Calculated properties

Calculations on Pt on Si's site next to interstitial O in diamond cubic Si [Fd-3m] (charge +1, spin 1/2, about Cs symmetry, nucleus: Pt with 4 Si at 2.33 to 2.37 Å, part of the defect and with the most spin) with DD-PBE0 on HSE06 geometries (remark: transition-metal guests' couplings missed their lab check; probably depends on the cell's size; the orbital term is left out, and may be large) yield a b(¹⁹⁵Pt) (A_∥ = a_iso + 2b) of 163 MHz.
With DD-PBE0 on HSE06 geometries, we obtain for the Pt_Si defect in beta-Si₃N₄ (charge -1, spin 1/2, about C1 symmetry, nucleus: Pt with 4 N at 1.97 to 2.12 Å, part of the defect and with the most spin) (remark: transition-metal guests' couplings missed their lab check; the orbital term is left out, and may be large) a b(¹⁹⁵Pt) (A_∥ = a_iso + 2b) of 305 MHz.